| Formula | Symmetry | System | Functional | Remark | Conduction-band effective mass [m_e] |
|---|---|---|---|---|---|
| Sc$_{2}$Sb$_{2}$Se$_{3}$Te$_{3}$ | Cm | - | PBE+D3(BJ) | doubtful | 1.18 |
| Sr2PbZrO6 | Fm-3m | - | PBEsol | - | 0.38 |
| grattarolaite (Fe$_{3}$PO$_{7}$) | R3m | -2.4% isotropic strain within the (0001) plane | PBE | not the ground state; doubtful | 4.63 |
| Ga$_{2}$AlN$_{3}$ (gallium aluminum nitride) | Imm2 | - | LAK | - | 0.25 |
| Cu2Cd3P10 | R3m | +1% uniaxial strain along [1-100] | WC | doubtful | 0.23 |
| SnSSe | - | isolated sheet | r²SCAN | - | 0.34 |
| SrPbTi2O6 | P4/mmm | +1.5% biaxial strain in the (001) plane | r²SCAN | doubtful: the result may have an error that comes from the set-up or the analysis | 0.69 |
| GeC2O6 | C222 | - | PBE | - | 0.75 |
| BN | - | isolated sheet | GLLB-SC | doubtful | 0.56 |
| BiSbSeTe2 | - | sheet, +3.2% uniaxial strain in its plane, at right angles to a shortest lattice vector | r²SCAN | - | 0.11 |
| PbSnSeTe | R3m | - | r²SCAN | - | 0.13 |
| BaSrF$_{2}$Br$_{2}$ | R$\bar{3}$m | - | PBEsol | - | 0.88 |
| lanarkite (Pb$_{2}$SO$_{5}$) | - | -3% strain applied along the [010] axis | r2SCAN+rVV10 | - | 0.58 |
| Mg4HfSiO8 | C2/m | at 8 GPa | PBE | - | 0.45 |
| ordered Ga$_{0.75}$Al$_{0.25}$N | Amm2 | under uniaxial strain of +2% in the [010] direction, other dimensions fixed | PBEsol | - | 0.19 |
| ordered Ti$_{0.5}$Zr$_{0.5}$O$_{2}$ | R$\bar{3}$m | - | PBE | - | 1.01 |